DFT results

Ba2Pt3Zn6 (P-62m) / r2SCAN / density of states within about 0.4 eV of the Fermi level 0.381 states/eV per atom
keithconnite (Pd20Te7), chlorine-on-tellurium substitution (12-fold site), substitution level 1/14 / r2SCAN+rVV10 / density of states within about 0.4 eV of the Fermi level 0.450 states/eV per atom
LuScMn4C4 (F222) / r2SCAN+rVV10 / density of states within about 0.4 eV of the Fermi level 0.667 states/eV per atom
Cr4BiSe8 (R-3m), neutral vacancy on the chromium sublattice (site 1 of 2), 26-atom simulation cell / r2SCAN / density of states within about 0.4 eV of the Fermi level 0.510 states/eV per atom / spin polarisation near the Fermi level 52.73 % / net spin moment of the cell 16.81 μB / largest spin moment on one atom 3.016 μB
Ag2Cu4BiAsSe8 (Amm2) / LDA / density of states within about 0.4 eV of the Fermi level 0.475 states/eV per atom
Fe6Co3Pt4Ni3 (Cmmm), Al substituting for Fe (next to 2 Co, 4 Fe, 2 Ni and 4 Pt), 1 in 12 / r2SCAN+rVV10 / density of states within about 0.4 eV of the Fermi level 0.554 states/eV per atom / spin polarisation near the Fermi level -56.87 % / net spin moment of the cell 52 μB / largest spin moment on one atom 3.215 μB
TiNb2WC2 (Pm), neutral W vacancy (site 2 of 2), 24-atom cell / r2SCAN / density of states within about 0.4 eV of the Fermi level 0.554 states/eV per atom
AgAl7 (P4/mmm), neutral Ag-on-Al antisite (site 3 of 4), 32-atom cell / r2SCAN+SOC / density of states within about 0.4 eV of the Fermi level 0.350 states/eV per atom
ordered Sn1.5Si5.5C (P3m1), phosphorus-on-silicon substitution (site 10 of 11), 9.09% P doping / vdW-DF3-opt1 / density of states within about 0.4 eV of the Fermi level 0.214 states/eV per atom
Ta2Nb4Si5 (C2/c), tungsten-on-tantalum substitution, substitution level 1/8 / r2SCAN / density of states within about 0.4 eV of the Fermi level 0.487 states/eV per atom
YHf2Rh3 (P4/mmm), neutral vacancy on the yttrium sublattice, 24-atom simulation cell / optB88-vdW / density of states within about 0.4 eV of the Fermi level 0.641 states/eV per atom
Zr2MnCu (P4/mmm), rhenium-on-manganese substitution, substitution level 1/8 / r2SCAN / density of states within about 0.4 eV of the Fermi level 0.797 states/eV per atom
diiron silicide (Fe2Si) (P-3m1), copper-on-iron substitution (next to 3 Fe and 5 Si), substitution level 1/24 / r2SCAN (remark: doubtful) / density of states within about 0.4 eV of the Fermi level 0.465 states/eV per atom / spin polarisation near the Fermi level 23.85 % / net spin moment of the cell 24.3 μB / largest spin moment on one atom 2.795 μB
Zr2Se (P63/mmc), sulfur-on-selenium substitution, substitution level 1/8 / PBEsol / density of states within about 0.4 eV of the Fermi level 0.608 states/eV per atom
HfGeS (P4/nmm), gallium-on-germanium substitution, substitution level 1/8 / PBEsol / density of states within about 0.4 eV of the Fermi level 0.168 states/eV per atom
Fe4CoAl2 (R-3m) / PBEsol / density of states within about 0.4 eV of the Fermi level 0.957 states/eV per atom / spin polarisation near the Fermi level 16.67 % / largest spin moment on one atom 2.086 μB